DFT results

Formula, Space group, System, Method, Remark, Result
ordered Ca₀.₅Sr₀.₅TiO₃, "P4mm, #99", -, LAK, doubtful: it includes the strain energy of another functional's geometry, ΔE_f -3.47 eV atom⁻¹
ordered Mg₀.₄Cd₀.₂Zn₀.₄O, "R3m, #160", -, GGA-PBE, -, ΔE_f -1.80 eV atom⁻¹
CdAl, "Fd3̄m, #227", -, revPBE, -, average Fermi velocity 12.13 10⁵ m/s
ordered W₀.₈Mo₀.₂N, "Cm, #8", -1% uniaxial strain along [100], GGA-PBE, -, longest W–neighbour distance in the first coordination sphere 2.226 angstrom; average lateral strain 0.363 %